First-principles data

Compound & Space group & System & Theory & Remark & Result \\
\hline
a-Ga-Zn-O (cation ratio Ga:Zn = 2:1) & - & O atom (bonded to 3 Ga; 2.96 Å from the defect) at interstitial H (charge -1; as a hydroxyl; nearest metals Ga at 2.5 Å, Ga at 2.5 Å, Zn at 2.6 Å, Zn at 2.7 Å and Ga at 3.1 Å) & r²SCAN & not checked against measurements; a learned potential made the glass; metals trap two of the electrons, and in HSE06 such forms are almost never as stable as charge +1; includes a lasting rearrangement of the glass; without the cell's charged background, about 0.2 eV higher per unit of positive charge; with the core hole its sign may differ & initial-state O 1s core-level shift (CLS) from the mean O binding energy in the defect-free film 0.56 eV; initial-state contribution to the O 1s binding energy shift, referenced to the same atom with no defect present 0.05 eV \\
a-Ga-Zn-O (cation ratio Ga:Zn = 5:1) & - & Ga atom (bonded to 4 O; 3.04 Å from the defect) at an O vacancy holding one H (charge +1; as H on metal; the missing O was bonded to 3 Ga; nearest metals Ga at 1.7 Å, Ga at 1.8 Å, Ga at 2.2 Å, Ga at 3.5 Å and Ga at 3.5 Å) & LAK on r2SCAN geometries & such values missed their lab check; a learned potential made the glass & ⁷¹Ga quadrupolar coupling constant C_Q 19.9 MHz \\
reaction Ru(EtCp)2* → Ru(cyclo[C(CHCH3)CHCHCHCH])(EtCp)* + H* on Ru(0001) precovered with 1.3 (EtCp) per nm² & - & surface cell area 1.59 nm² & RPBE//rev-vdW-DF2 & - & transition-state destabilization relative to the clean surface, both energies referenced to the gas (positive = less stable) 0.78 eV \\
splitting of the silicon–hydrogen bond of Si(GeH₃)₃–H (a cluster mimicking SiGe) by the HF₂⁻ anion in water & - & 3 extra explicit H2O, [etchant] = 1 M, associative pathway & LC-ωPBE-D3(BJ)/SMD//B3LYP-D4 & this method missed its lab check; the change with temperature is unreliable & log10 of the reaction rate per bond in 1/s from the Eyring equation at 80 °C with 1 M etchant -3.0 \\
amorphous In-Ga-Zn oxide (In:Ga:Zn = 1:1:2) & - & O atom (bonded to 2 In and 1 Ga at 1.82 to 2.15 Å), defect-free, quenched sample 1 & r2SCAN with semicore states & such values missed their lab check; a learned potential made the glass & nuclear quadrupole coupling constant C_Q of ¹⁷O 5.08 MHz \\
a-In-Zn-O (cation ratio In:Zn = 1:2) & - & O atom (bonded to 2 In and 2 Zn at 2.05 to 2.20 Å), pristine, quenched model 2 & HSE06 on r2SCAN geometries & such values missed their lab check; a learned potential made the glass & nuclear quadrupole coupling constant C_Q of ¹⁷O 3.13 MHz \\
non-crystalline HfO₂ with 6.7 surface OH groups per square nanometer & - & reaction O-[C3H9Si]* + MoO2Cl2 → O-MoOCl2(O[C3H9Si])* at a full inhibitor layer of (dimethylamino)trimethylsilane (bound by SiMe3(NMe2) + H* → SiC3H9* + C2H7N; 2.5 per nm²), less one molecule per cell,, 1.19 nm² supercell & r2SCAN+rVV10 & one patch of a glass that a learned potential made & shorter of the two reacting Si-O distances at the TS 1.90 Å; reacting Si-O distance at the transition state (longer of two) 2.10 Å; length of the reacting Mo–O bond in the transition-state structure 1.90 Å \\
β-Si₃N₄(0001) covered with NH₂ (6.0 nm⁻²) and NH (6.0 nm⁻²) & - & gain peak (mostly the antisymmetric N-H stretch of weakly hydrogen-bonded NH2 bonded to Si) in the infrared difference spectrum (after less before, reacting groups only, field normal to the surface, 20 cm-1 line width) of the step N-H* + SiMe3(NMe2) → N-SiMe2(NMe2)* + CH4, cell area 1.5 nm² & r2SCAN+rVV10 & such values missed their lab check in r2SCAN+rVV10; the product may have lower forms & harmonic vibrational frequency 3618 cm^-1 \\
[Ru(HO₂)(OH)₃(H₂O)₂]⁰(aq) & - & octahedral, triplet, ligand bound by 1 O, protonated at O; ligand, in any protonation state: peroxide & B3LYP-D4/C-PCM with no outer waters & - & max. harmonic vib. freq. 3796 cm^-1 \\
cubic Sc₂O₃ & Ia3̄ & substitutional Ge on the Sc site, at the 8a Wyckoff position, CN = 6 (O), d_avg = 2.12 Å, growth conditions most favourable for incorporation, Δμ(Ge) = 0 eV, Δμ(Sc) = -5.41 eV, zero = pure element & r2SCAN with HSE06 band edges & not checked against measurements & formation energy in the +1 charge state with the Fermi level at the valence band maximum -2.60 eV; formation energy in the 0 charge state with the Fermi level at the valence band maximum 2.00 eV; formation energy in the -1 charge state with the Fermi level at the valence band maximum 5.67 eV; E_form (EF at midgap) 0.24 eV \\
Cu2O(100) with 5.6 bridging OH per nm² (a model of copper's native oxide) & - & tricarbonyl(trimethylenemethane)ruthenium adsorbed on a full inhibitor layer of acetylacetone (enol) (bound by Hacac + OH* → C5H7O2* + H2O; 2.8 per nm²), less one molecule per cell,, 1.43 nm² cell & rev-vdW-DF2//r2SCAN+rVV10 & not checked against measurements & energy of molecular adsorption, with negative values meaning bound -0.52 eV \\
interstitial F at the coincidence interface of tetragonal WSi2(110) with Ta-terminated WC-type TaN(0001) & - & most stable site, one solute atom per 0.71 nm², matched at 4:9 surface cells, rotated by 0.2°, TaN strained by 3.1% and 2.3% & r²SCAN & an idealized interface, with no sites tried inside the TaN & distance between the fluorine solute and its closest tantalum neighbor 1.99 Å; distance between the fluorine solute and its closest nitrogen neighbor 2.44 Å; distance between the fluorine solute and its closest silicon neighbor 2.66 Å; F solute charge from Bader analysis -0.80 e; site volume of the F solute from Voronoi tessellation 11.1 Å^3 \\
amorphous SiO2 with 1.4 free OH per nm² & - & etch step (*O)3Si(OH) + HF(g) + HF(g) → (*O)3SiF + HF(g) + H2O(g) (HF replacing OH, with a second HF as the proton's relay), at the Si that starts bonded to O at 1.62, O at 1.63, O at 1.65 and O at 1.66 Å, whose 1.62 Å bond breaks, 1.45 nm² cell & r2SCAN+rVV10 & this method missed its lab check on barriers; a higher saddle may lie on the way; one patch of a glass that a learned potential made; one site of one small amorphous model; the surface is metastable, as it has a lower form & activation energy Ea with respect to the adsorbed reactant state 1.05 eV; energy of the transition state with respect to the infinitely separated reactants -0.42 eV; activation energy of the reverse reaction starting from the adsorbed products 0.54 eV; overall activation energy (maximum energy rise from any state to any later state, desorption included) 1.07 eV \\
two-atom system of uncharged Xe and Re in free space & - & lowest potential curve found, separated-atom asymptote set to zero & scalar-relativistic Hartree-Fock & not checked against measurements; lacks spin-orbit coupling, which matters here & V(r = 2 Å) 8.937 eV; V(r = 2.2 Å) 4.985 eV; V(r = 2.4 Å) 3.020 eV; V(r = 2.6 Å) 1.949 eV; V(r = 2.8 Å) 1.297 eV; V(r = 3 Å) 0.870 eV \\
tetragonal (P42/nmc) Hf0.5Zr0.5O2 with Ge on 6.25% of the cation sites & - & clamped to the polar phase's (111) plane at +3% biaxial strain, in its own lowest orientation, one quasi-random Hf15Zr15Ge2O64 cell & LDA & not checked against measurements; the tetragonal cell is distorted, and is tetragonal only on average & mean high-frequency relative permittivity 5.24 \\
a-In-Zn-O (cation ratio In:Zn = 1:3) & - & Zn atom (neighbours O at 1.90, 1.95 and 2.03 Å; nearest metal Zn at 2.66 Å; 2.04 Å from the defect) at an O vacancy (charge +1; the missing O was bonded to 1 In and 3 Zn; nearest metals Zn at 2.0 Å, Zn at 2.2 Å, In at 2.4 Å, Zn at 2.8 Å and Zn at 3.4 Å) & HSE06 on r2SCAN geometries & a learned potential made the glass; it may ionize in a larger cell; this form is never the stable one in HSE06 & atomic s spin population ρs in the PAW sphere 0.027 electrons; p component of the local spin magnetization in the PAW sphere 0.024 electrons; l = 2 spin population in the atom's PAW augmentation sphere 0.027 electrons \\